Calculated properties

According to r2SCAN ΔSCF on r2SCAN+rVV10 geometries, a surface O atom (bonded to H and 3 Al; 2.6 Å below the surface's top heavy atom; one of 7 alike) of chlorinated α-Al2O3(0001), with 5.1 terminal Cl and 5.1 bridging OH per nm² (remark: its lab check passed, but had no case like this) has a core-level O 1s binding energy (from the vacuum level, calibrated to one measured line) of 540.58 eV, a core-level O 1s binding-energy shift (relative to the substrate's own line) of 2.45 eV, an initial-state part of the O 1s shift (relative to the substrate's own line) of 1.94 eV and a final-state (screening) part of the O 1s shift (relative to the substrate's own line) of 0.51 eV.